Calculated properties

According to transition-state theory on rev-vdW-DF2//r²SCAN+rVV10, MoOCl4 adsorbed on amorphous InGaZnO4 with 6.9 OH per nm² (1.16 nm² cell, gas at 10 Pa) (remark: not checked against measurements; includes a rearrangement of the surface; one patch of a glass that a learned potential made; the adsorbed molecule has a nearly broken bond; the slab has a lower form) has a log10 of the fractional coverage of physisorbed or chemisorbed intact molecules in equilibrium with the gas at 250 °C, not counting reactions of 0.0.
According to rev-vdW-DF2//r²SCAN+rVV10, the reaction Ru(dmbd)(CO)3 → Ru(dmbd)(CO)2* + CO (Ru(dmbd)(CO)3 = tricarbonyl(2,3-dimethylbutadiene)ruthenium) on OH-terminated hexagonal La$_2$O$_3$(0001) at a coverage of 10.0 OH nm⁻² (1.20 nm² supercell) (remark: r2SCAN+rVV10 missed its lab check on barriers; a lower path may exist; the slab has a lower form; the surface has many forms, and lower ones may exist) has an activation energy from the adsorbed state of 1.40 eV and a ΔE$_{TS}$ (vs. separated reactants) of 0.76 eV.
According to rev-vdW-DF2//r²SCAN+rVV10, H2 adsorbed on a full inhibitor layer of butanoic acid (bound by nPrCOOH → C4H7O2* + ½ H2; 5.6 per nm²) on bare (100) face of TiN (1.78 nm² supercell) (remark: r2SCAN+rVV10 missed its lab check on layers' densities and losses) has a ΔE$_{ads}$ for the molecularly adsorbed state (negative = stable) of -0.04 eV.
At the optB88-vdW//r²SCAN+rVV10 level, the reaction Hf(NMe2)4 → Hf(NMe2)3* + NMe2* (Hf(NMe2)4 = tetrakis(dimethylamido)hafnium) at a full inhibitor layer of acetone (bound by acetone → C3H5O* + ½ H2; 4.7 per nm²), less one molecule per cell, on clean W(110) (1.48 nm² supercell) (remark: not checked against measurements) shows a ΔE$_{rxn}$ (separated reactants → adsorbed products) of -0.55 eV.
At the optB88-vdW//r²SCAN+rVV10 level, the reaction Cl* + Hf(NEtMe)4 → NEtMe* + HfCl(NEtMe)3 (Hf(NEtMe)4 = tetrakis(ethylmethylamido)hafnium) on β-Si$_3$N$_4$(0001) (surface coverage per nm²: 6.0 Cl, 6.0 NH) (1.50 nm² supercell) (remark: not checked against measurements) shows a ΔE$_{rxn}$ (separated reactants → adsorbed products) of -1.70 eV, a reaction energy including product desorption, relative to the separated reactants of -0.83 eV and a by-product desorption energy of 0.86 eV.
According to ωB97M-V//r²SCAN+rVV10, tetrakis(dimethylamido)hafnium adsorbed on a full inhibitor layer of 1,2-ethanedithiol (bound by ethanedithiol + OH* → C2H5S2* + H2O; 3.3 per nm²) on amorphous HfO2 with 6.7 OH per nm² (1.19 nm² cell) (remark: not checked against measurements; one patch of a glass that a learned potential made) has a ΔE$_{ads}$ for the molecularly adsorbed state (negative = stable) of -1.01 eV.
At the transition-state theory on rev-vdW-DF2//r²SCAN+rVV10 level, dicarbonyl(methylcyclopentadienyl)(nitrosyl)molybdenum adsorbed on a full inhibitor layer of aniline (bound by aniline → C6H6N* + ½ H2; 2.6 per nm²), less one molecule per cell, on clean Mo(110) (1.54 nm² supercell) (remark: not checked against measurements; the adsorbed molecule has taken so much charge that it has all but reacted; with estimated vibrations) shows an Arrhenius E$_a$ for molecular desorption at 250 °C of 5.74 eV, a lg(k$_{des}$/s⁻¹), molecular desorption, T = 150 °C of -47.0, a lg(k$_{des}$/s⁻¹), molecular desorption, T = 250 °C of -33.9 and a lg(k$_{des}$/s⁻¹), molecular desorption, T = 350 °C of -25.1.
According to transition-state theory on r²SCAN+rVV10, the reaction [C6H6N]* + MoCl5 → Cl* + [C6H6N]MoCl4 at a full inhibitor layer of aniline (bound by aniline → C6H6N* + H*; 4.5 per nm²) on bare C54-TiSi$_2$(001) slab (1.57 nm² surface unit cell, gas-phase pressure of 10 Pa) (remark: not checked against measurements; from a constrained structure, not a true saddle; the adsorbed precursor is ionized, so this holds only at about one per cell; the slab has a lower form; with estimated vibrations) has a log10 of the forward prefactor in s⁻¹ at 400 °C, with the adsorbed state as the initial state of 10.7 and a log10[k(400 °C)/s⁻¹] for the adsorbed precursor state reacting of -1.7.